First-principles data

Calculations on Ca₆HfO₈ (Fm3̄m) with r2SCAN meta-GGA yield a strongest Raman line above 50 cm⁻¹ of 341 cm⁻¹, a scattering efficiency of the strongest Raman line above 50 cm⁻¹ of 16.9 10⁻⁹ per cm and steradian, a scattering efficiency of all the Raman lines above 50 cm⁻¹, longitudinal ones aside of 32.4 10⁻⁹ per cm and steradian, a share of the strongest Raman line in the spectrum's area of 52 % and a highest vibration at Γ, without the longitudinal shift of 617 cm⁻¹. Calculations on InSiS3 (P-31m) with r2SCAN meta-GGA yield a strongest Raman line above 50 cm⁻¹ of 257 cm⁻¹, a scattering efficiency of the strongest Raman line above 50 cm⁻¹ of 2148.5 10⁻⁹ per cm and steradian, a scattering efficiency of all the Raman lines above 50 cm⁻¹, longitudinal ones aside of 3119.5 10⁻⁹ per cm and steradian, a share of the strongest Raman line in the spectrum's area of 69 % and a highest vibration at Γ, without the longitudinal shift of 588 cm⁻¹.